Simulation summary

RPBE run on SiH4 adsorbed on Mo(110)-(2×1)-O with 0.5 ML O in threefold hollows, molecularly adsorbed at 0.89 per nm² (remark: not checked against measurements; at best metastable, as a reacted form is lower in r2SCAN+rVV10) finished: adsorption energy (negative if bound) = -0.02 eV
RPBE-D3//r2SCAN+rVV10 run on Sn(OtBu)4 adsorbed on α-cristobalite SiO2(101) with 4.9 single silanols per nm², molecularly adsorbed at 0.61 per nm² (remark: the same calculation in r2SCAN+rVV10 missed its lab check) finished: adsorption energy (negative if bound) = -1.12 eV
r2SCAN+rVV10//rev-vdW-DF2 run on CH2NH adsorbed on N/Ti-terminated TiN(100) (remark: the same calculation in rev-vdW-DF2 missed its lab check) finished: adsorption energy (negative if bound) = -1.14 eV, formation energy (against CH4(g), NH3(g) and H2(g)) = 1.55 eV
ωB97M-V//r2SCAN+rVV10 run on AlMe3 adsorbed on GaAs(100)-(2×2), ending in As-S pairs, coverage 0.78 per nm², intact (remark: not checked against measurements; counts from the monomer, though the vapour can be largely dimers; at best metastable, as a reacted form is lower in r2SCAN+rVV10) finished: adsorption energy (negative if bound) = -1.02 eV